First-principles data

crystal	space group	measured	method	result
Ga3Al2N4Sb	R3m	-	SevenNet-l3i5 (machine-learned potential)	C44 17.63 GPa; Poisson's ratio νH in the Hill approximation 0.334; polycrystalline longitudinal sound velocity 5.459 km/s; transverse sound velocity vt of the polycrystalline aggregate 2.728 km/s; θD^el 380.6 K
hexagonal Ag1 Na1 Se1	P6₃/mmc, No. 194	-	PET-MAD-S 1.6 (machine-learned potential)	C44 10.07 GPa; Poisson's ratio νH in the Hill approximation 0.335; polycrystalline longitudinal sound velocity 3.144 km/s; transverse sound velocity vt of the polycrystalline aggregate 1.568 km/s; θD^el 185.5 K
hexagonal C2 S1 Ta4 Zn1	P-6m2, No. 187	-	SevenNet-0 (machine-learned potential)	C44 48.73 GPa; Poisson's ratio νH in the Hill approximation 0.363; polycrystalline longitudinal sound velocity 4.406 km/s; transverse sound velocity vt of the polycrystalline aggregate 2.041 km/s; θD^el 282.0 K
hexagonal La1 Si6 Sr2	P6/mmm, No. 191	-	PET-OMat-S (machine-learned potential)	C44 38.51 GPa; Poisson's ratio νH in the Hill approximation 0.394
rhombohedral ordered Ba₀.₅Ca₀.₅Te	R-3m, No. 166	-	PET-OMAD-S (machine-learned potential)	C44 27.74 GPa; Poisson's ratio νH in the Hill approximation 0.255; polycrystalline longitudinal sound velocity 3.485 km/s; transverse sound velocity vt of the polycrystalline aggregate 1.997 km/s; θD^el 199.6 K
tetragonal Al1 Ga2 In2 P5	I-4m2, No. 119	-	PET-OMAD-S (machine-learned potential)	C44 46.26 GPa; Poisson's ratio νH in the Hill approximation 0.289; Vickers hardness HV from an empirical formula 5.412 GPa; polycrystalline longitudinal sound velocity 5.415 km/s; transverse sound velocity vt of the polycrystalline aggregate 2.948 km/s; θD^el 348.5 K
tetragonal Cd1 K1 Na1 S4 Sn1	I-4, No. 82	-	PET-MAD-S 1.6 (machine-learned potential)	C44 13.56 GPa; ω_max(Γ) of the simulation cell 348.8 cm^-1; Poisson's ratio νH in the Hill approximation 0.317; polycrystalline longitudinal sound velocity 3.642 km/s; transverse sound velocity vt of the polycrystalline aggregate 1.886 km/s; θD^el 210.2 K
rhombohedral C6 Si5 Ti1	R3, No. 146	-	PET-OMAD-S (machine-learned potential)	C44 123.0 GPa; Poisson's ratio νH in the Hill approximation 0.234; polycrystalline longitudinal sound velocity 10.55 km/s; transverse sound velocity vt of the polycrystalline aggregate 6.220 km/s; θD^el 928.8 K
tetragonal Cd1 Hg2 S4 Zn1	I-42m, No. 121	-	PET-OMAD-S (machine-learned potential)	C44 28.71 GPa; Poisson's ratio νH in the Hill approximation 0.358; polycrystalline longitudinal sound velocity 3.776 km/s; transverse sound velocity vt of the polycrystalline aggregate 1.775 km/s; θD^el 207.8 K
trigonal Al2 Mn7	P-3m1, No. 164	-	PET-OMat-S (machine-learned potential)	C44 76.43 GPa; Poisson's ratio νH in the Hill approximation 0.207; polycrystalline longitudinal sound velocity 5.906 km/s; transverse sound velocity vt of the polycrystalline aggregate 3.588 km/s; θD^el 520.9 K
IrNiCu	P3m1	-	MACE-MPA-0 (machine-learned potential)	C44 78.00 GPa; Poisson's ratio νH in the Hill approximation 0.310; polycrystalline longitudinal sound velocity 5.050 km/s; transverse sound velocity vt of the polycrystalline aggregate 2.648 km/s; θD^el 378.1 K
rhombohedral Ge1 Na1 Sb1	R3m, No. 160	-	DFT-LDA	C44 12.84 GPa; Poisson's ratio νH in the Hill approximation 0.272; polycrystalline longitudinal sound velocity 3.516 km/s; transverse sound velocity vt of the polycrystalline aggregate 1.968 km/s; θD^el 218.4 K
tetragonal B1 Ni1 Rh2 Ti1	P4/mmm, No. 123	-	MACE-MPA-0 (machine-learned potential)	C44 36.79 GPa; Poisson's ratio νH in the Hill approximation 0.350; polycrystalline longitudinal sound velocity 6.063 km/s; transverse sound velocity vt of the polycrystalline aggregate 2.915 km/s; θD^el 417.7 K
MgIn4As4Se	R3m	-	PET-OMAD-S+D3(BJ) (machine-learned potential)	C44 16.87 GPa; Poisson's ratio νH in the Hill approximation 0.329; polycrystalline longitudinal sound velocity 3.978 km/s; transverse sound velocity vt of the polycrystalline aggregate 2.007 km/s; θD^el 223.1 K
cubic Ag2 Hf1 Zn1	Fm-3m, No. 225	-	HISS	C44 67.54 GPa; Poisson's ratio νH in the Hill approximation 0.383
Rb2AsCl5	I4mm	-	PET-MAD-S 1.6 (machine-learned potential)	C44 9.10 GPa; Poisson's ratio νH in the Hill approximation 0.233; polycrystalline longitudinal sound velocity 3.091 km/s; transverse sound velocity vt of the polycrystalline aggregate 1.824 km/s; θD^el 191.2 K
trigonal Ga3 In1 P3 Sb1	P3m1, No. 156	-	DFT-LDA	C44 32.86 GPa; Poisson's ratio νH in the Hill approximation 0.271; Vickers hardness HV from an empirical formula 5.819 GPa; polycrystalline longitudinal sound velocity 5.021 km/s; transverse sound velocity vt of the polycrystalline aggregate 2.813 km/s; θD^el 328.0 K
hexagonal Ga1 Hf4 In1 N2	P-6m2, No. 187	-	SevenNet-0 (machine-learned potential)	C44 43.93 GPa; Poisson's ratio νH in the Hill approximation 0.351; polycrystalline longitudinal sound velocity 4.226 km/s; transverse sound velocity vt of the polycrystalline aggregate 2.024 km/s; θD^el 266.8 K
rhombohedral B1 In3 P1 Sb3	R3m, No. 160	-	PET-OMat-S (machine-learned potential)	C44 20.59 GPa; Poisson's ratio νH in the Hill approximation 0.307; Vickers hardness HV from an empirical formula 3.229 GPa; polycrystalline longitudinal sound velocity 3.794 km/s; transverse sound velocity vt of the polycrystalline aggregate 2.000 km/s; θD^el 216.3 K
trigonal Mg7 O8 Sr1	P3m1, No. 156	-	MACE-MPA-0+D3(BJ) (machine-learned potential)	C44 40.69 GPa; Poisson's ratio νH in the Hill approximation 0.353; polycrystalline longitudinal sound velocity 7.021 km/s; transverse sound velocity vt of the polycrystalline aggregate 3.346 km/s; θD^el 477.7 K
tetragonal Pd1 Rh1 Ta2	P4/mmm, No. 123	-	PET-OMat-S (machine-learned potential)	C44 107.6 GPa; Poisson's ratio νH in the Hill approximation 0.351; polycrystalline longitudinal sound velocity 4.530 km/s; transverse sound velocity vt of the polycrystalline aggregate 2.169 km/s; θD^el 287.3 K
tetragonal Mg5 Pd1 Sn1	P4/mmm, No. 123	-	PET-OMat-S (machine-learned potential)	C44 34.88 GPa; Poisson's ratio νH in the Hill approximation 0.289; polycrystalline longitudinal sound velocity 4.767 km/s; transverse sound velocity vt of the polycrystalline aggregate 2.595 km/s; θD^el 309.5 K
rhombohedral Cd2 S2 Te3 Zn3	R3m, No. 160	-	GGA-PBEsol	C44 17.73 GPa; Poisson's ratio νH in the Hill approximation 0.330; polycrystalline longitudinal sound velocity 3.825 km/s; transverse sound velocity vt of the polycrystalline aggregate 1.926 km/s; θD^el 215.4 K
rhombohedral Ba1 O6 S1 Se1	R3, No. 146	-	rVV10	C44 2.13 GPa; ω_max(Γ) of the simulation cell 1166 cm^-1; energy of mixing ΔE_mix (reference states: BaS₂O₆ and BaSe₂O₆, both in space group R3) 0.317 meV/atom; Poisson's ratio νH in the Hill approximation 0.280; polycrystalline longitudinal sound velocity 1.989 km/s; transverse sound velocity vt of the polycrystalline aggregate 1.099 km/s
tetragonal Br2 Cl4 Cs2 Hf1	I4/mmm, No. 139	-	GGA-PBEsol	C44 6.98 GPa; ω_max(Γ) of the simulation cell 305.2 cm^-1; Poisson's ratio νH in the Hill approximation 0.267; polycrystalline longitudinal sound velocity 2.103 km/s; transverse sound velocity vt of the polycrystalline aggregate 1.187 km/s; θD^el 123.4 K
t-HfO₂	-	HfO2 (phase not stated): Poisson's ratio 0.25 (bulk value)	r2SCAN meta-GGA	C44 20.86 GPa; Poisson's ratio νH in the Hill approximation 0.349
cubic Al1 C1 Li1	F-43m, No. 216	-	GGA-PBEsol	C44 120.6 GPa; Poisson's ratio νH in the Hill approximation 0.112; polycrystalline longitudinal sound velocity 11.10 km/s; transverse sound velocity vt of the polycrystalline aggregate 7.336 km/s; θD^el 1119 K
tetragonal S1 Si1 Y2	P4/mmm, No. 123	-	PET-OMAD-S (machine-learned potential)	C44 35.85 GPa; Poisson's ratio νH in the Hill approximation 0.249; polycrystalline longitudinal sound velocity 5.646 km/s; transverse sound velocity vt of the polycrystalline aggregate 3.263 km/s; θD^el 383.3 K
rhombohedral Al2 N1 P1	R3m, No. 160	-	SevenNet-l3i5 (machine-learned potential)	C44 28.07 GPa; Poisson's ratio νH in the Hill approximation 0.338; Vickers hardness HV from an empirical formula 5.433 GPa; polycrystalline longitudinal sound velocity 7.274 km/s; transverse sound velocity vt of the polycrystalline aggregate 3.597 km/s; θD^el 490.0 K
TaPt2Al	P4/mmm	-	HISS	C44 144.7 GPa
tetragonal Ag2 Ga1 Rh1	P4/mmm, No. 123	-	PET-MAD-S 1.6 (machine-learned potential)	C44 61.23 GPa; Poisson's ratio νH in the Hill approximation 0.323; polycrystalline longitudinal sound velocity 4.344 km/s; transverse sound velocity vt of the polycrystalline aggregate 2.219 km/s; θD^el 296.6 K
HfZrCS	P-6m2	-	PET-OMAD-S (machine-learned potential)	C44 140.1 GPa; Poisson's ratio νH in the Hill approximation 0.224; polycrystalline longitudinal sound velocity 5.968 km/s; transverse sound velocity vt of the polycrystalline aggregate 3.558 km/s; θD^el 478.0 K